DFT results

aqueous [Pt(C3H2O4)(OH)(H2O)]⁻, square planar, singlet, ligand bound by 2 carboxyl O; ligand, in any protonation state: malonate; ωB97M-V/SMD//B3LYP-D4 with no outer waters; IAO partial charge of Pt 0.87 e; q_IAO(mal) -1.44 e; OH2 ligand group charge from intrinsic atomic orbital analysis 0.20 e; hydroxide ligand IAO charge -0.63 e; IAO charge on the most positive H 0.449 e
[Pt(C2H4NO2)(OH)3(H2O)] dissolved in water, octahedral, singlet, ligand bound by 1 amine N and 1 carboxyl O; ligand, in any protonation state: glycinate; ωB97M-V/SMD//B3LYP-D4 with no outer waters; IAO partial charge of Pt 1.69 e; IAO charge on the glycinate ligand -0.35 e; ⟨q_IAO⟩ of the OH ligands -0.52 e; OH2 ligand group charge from intrinsic atomic orbital analysis 0.21 e; IAO charge on the most positive H 0.452 e